{"formula": "4H-SiC", "sg": "No. 186", "case": "Hf_Si center, 1×10²⁰ cm⁻³ neutral defects on silicon k sites in 4H", "xc": "r2SCAN + T-matrix and Boltzmann transport", "remark": "this method missed its lab check", "mean phonon relaxation rate due to defect scattering at 2 THz [ns⁻¹]": 5.2, "mean phonon relaxation rate due to defect scattering at 3 THz [ns⁻¹]": 270, "mean phonon relaxation rate due to defect scattering at 4 THz [ns⁻¹]": 540, "mean phonon relaxation rate due to defect scattering at 6 THz [ns⁻¹]": 83, "mean phonon relaxation rate due to defect scattering at 8 THz [ns⁻¹]": 77, "mean phonon relaxation rate due to defect scattering at 12 THz [ns⁻¹]": 75}